First-principles data

At the r²SCAN+rVV10 level, wurtzite-phase ZnO(0001), hydroxylated at 5.6 bridging OH per nm², with a subsequently adsorbed load of 3.7 HCl per nm² (1.08 nm² cell) (remark: a rebuilt layer, which a real surface needn't reach; from a provisional projection; the polar slab has an unscreened field) shows a mean ICOHP of the intact back bonds to Zn before the modification (surface O bonded to 1 H of the added atoms) of -1.42 eV and a mean ICOHP of the intact back bonds to Zn after the modification (surface O bonded to 1 H of the added atoms) of -1.76 eV.